Simulation summary

Within transition-state theory on optB88-vdW//r2SCAN+rVV10, the reaction Ru(tmm)(CO)3 → Ru(tmm)(CO)2* + CO (Ru(tmm)(CO)3 = tricarbonyl(trimethylenemethane)ruthenium) at a full inhibitor layer of benzenethiol (bound by PhSH + NH2* → C6H5S* + NH3; 3.4 per nm²), less one molecule per cell, on amorphous Si3N4 with surface densities of 4.3 NH2 and 4.3 NH per nm² (1.16 nm² cell, gas at 10 Pa) (remark: not checked against measurements; an unconfirmed saddle; its edge-sharing tetrahedra may be unusually reactive; one patch of a glass that a learned potential made; the slab has a lower form; with estimated vibrations) is found to have a log10 of the rate constant of the reaction from the adsorbed state in s⁻¹ (250 °C) of -6.2.
Within RPBE on r2SCAN geometries, Cu_Al at the unstable stacking fault along the 1/6[11-2] slip path on (111) in Al (Fm-3m) (remark: not checked against measurements) is found to have a segregation energy (on the site nearest the fault plane, negative if bound) of 0.015 eV and a segregation energy (on the lowest site near the fault, negative if bound) of -0.018 eV.
Sn(Si)-O(i) in quartz (SiO2) (P3221) (charge 0, atom: O with 1 O at 1.52 Å and 1 Sn at 1.97 Å, part of the defect) was studied in r2SCAN ΔSCF (remark: such values missed their lab check), where its core-level O 1s binding-energy shift (relative to the perfect crystal) equals 0.43 eV, its initial-state part of the O 1s shift (relative to the perfect crystal) equals 1.49 eV and its final-state (screening) part of the O 1s shift (relative to the perfect crystal) equals -1.06 eV.
Within r2SCAN on r2SCAN+rVV10 geometries, reacted N2O (split into N2 (on Cu) and O (on Cu)) on bare Cu(111) surface (coverage 1.14 per nm²) (remark: other products may be lower) is found to have a work function with the adsorbate of 4.87 eV.